Computed values

| crystal | system | functional | remark | log10 of the prefactor in s⁻¹ (including the zero-point term, 25 °C) | log10 of the rate constant in s⁻¹ (once the molecule is beside the bond, 400 °C) | log10 of the rate per bond in s⁻¹ (in equilibrium with the gas at 1 bar, 400 °C) | log10 of the prefactor in s⁻¹ (including the zero-point term, 400 °C) | log10 of the rate constant in s⁻¹ (once the molecule is beside the bond, 900 °C) | log10 of the rate per bond in s⁻¹ (in equilibrium with the gas at 1 bar, 900 °C) |
|---|---|---|---|---|---|---|---|---|---|
| amorphous hydrogenated silicon carbonitride (a-SiCN:H) containing 39 at.% hydrogen (Si₃₆N₂₂C₂₈H₅₄ model) | reaction Si-H + H2S → Si-SH + H2 of one molecule with one Si-H bond, at one 1.49 Å bond picked for a low transition state, with the attacked Si bonded to 1 H, 2 N and 1 C, and the leaving H to 1 Si | transition-state theory on r2SCAN+rVV10 | not checked against measurements; the glass is a bond-switching model; other bonds change too; no tunnelling or back reaction | 12.1 | -1.9 | -5.0 | 11.8 | 4.0 | -0.2 |